| crystal | space group | theory | hole mass (harmonic mean over directions) [m_e] |
|---|---|---|---|
| YGaAl2N4 | C2/m, #12 | r2SCAN+rVV10 | 0.486 |